Simulation summary

compound  case  theory  remark  core-level O 1s binding energy (from the vacuum level of the adsorbate-free surface, calibrated to one measured line) [eV]  core-level O 1s binding-energy shift (relative to the substrate's own line) [eV]  initial-state part of the O 1s shift (relative to the substrate's own line) [eV]  final-state (screening) part of the O 1s shift (relative to the substrate's own line) [eV]
OCH3-terminated α-cristobalite SiO2(101) (4.9 OCH3/nm²)  surface O atom (bonded to Si, and to Al of the adsorbate; 1.3 Å below the adsorbate-free surface's top heavy atom) beside reacted AlMe3 (split into C2H6Al (on O) and C2H6 (with CH3 from the slab, with no bond to the surface)), coverage = 0.61/nm2  r2SCAN ΔSCF on r2SCAN+rVV10 geometries  its lab check passed, but had no case like this; other products may be lower  535.47  -1.38  -1.26  -0.12